Computed values

crystal  system  method  remark  result
aqueous [Cu(CH3O3S)(H2O)5]⁺  octahedral, doublet, ligand bound by 1 sulfuryl O; ligand, in any protonation state: methanesulfonate  ωB97M-V/SMD//B3LYP-D4 with no outer waters  -  E_HOMO -10.704 eV; ε_LUMO (orbital may be diffuse) -1.060 eV; ΔG_solv (implicit solvent) -370.8 kJ/mol; μ about the COM 15.99 D
the gas-phase dissociative electron attachment e⁻ + NHCl → NH⁻ + Cl  -  r²SCAN-D4//ωB97X-D3(BJ)  not checked against measurements  thermochemical threshold at 0 K 2.47 eV